First-principles data

With AFQMC on cohesion (against r²SCAN), we obtain for orthorhombic SrMgF4 (space group Cmc2_1, orthorhombic) an auxiliary-field quantum Monte Carlo correction to the cohesive energy of -0.06 eV atom⁻¹.
With AFQMC on cohesion (against r²SCAN), we obtain for Rb2NaBiF6 (space group Fm-3m) an auxiliary-field quantum Monte Carlo correction to the cohesive energy of -0.01 eV atom⁻¹.
With AFQMC on cohesion (against r²SCAN), we obtain for cubic Rb2KAsBr6 (space group Fm-3m, cubic) an auxiliary-field quantum Monte Carlo correction to the cohesive energy of 0.07 eV atom⁻¹.
With AFQMC on cohesion (against r²SCAN), we obtain for SrBe3O4 (space group P-62c) an auxiliary-field quantum Monte Carlo correction to the cohesive energy of -0.12 eV atom⁻¹.
With AFQMC on cohesion (against r²SCAN), we obtain for rhombohedral ScAlCO (space group R-3m, rhombohedral) an auxiliary-field quantum Monte Carlo correction to the cohesive energy of -0.07 eV atom⁻¹.
Calculations on chalcopyrite AgInS2 (space group I-42d, tetragonal) with AFQMC on cohesion (against r²SCAN) yield an auxiliary-field quantum Monte Carlo correction to the cohesive energy of 0.09 eV atom⁻¹.
With AFQMC on cohesion (against r²SCAN+rVV10), we obtain for tetragonal MgGa2Se4 (space group I-4, tetragonal) an auxiliary-field quantum Monte Carlo correction to the cohesive energy of -0.08 eV atom⁻¹.
With AFQMC on cohesion (against r²SCAN), we obtain for alpha-Al2O3 (space group R-3c) an auxiliary-field quantum Monte Carlo correction to the cohesive energy of 0.02 eV atom⁻¹.
With AFQMC on cohesion (against r²SCAN), we obtain for BaAl2Sb2O7 (space group R32) an auxiliary-field quantum Monte Carlo correction to the cohesive energy of -0.02 eV atom⁻¹.
Calculations on RbSeS4 (space group P-1) with AFQMC on cohesion (against r²SCAN+rVV10) yield an auxiliary-field quantum Monte Carlo correction to the cohesive energy of -0.10 eV atom⁻¹.
Calculations on tetragonal Li2BeI4 (space group I-42m, tetragonal) with AFQMC on cohesion (against r²SCAN+rVV10) yield an auxiliary-field quantum Monte Carlo correction to the cohesive energy of -0.01 eV atom⁻¹.
Calculations on rock-salt ZnO (space group Fm-3m) with AFQMC on cohesion (against r²SCAN) yield an auxiliary-field quantum Monte Carlo correction to the cohesive energy of 0.05 eV atom⁻¹.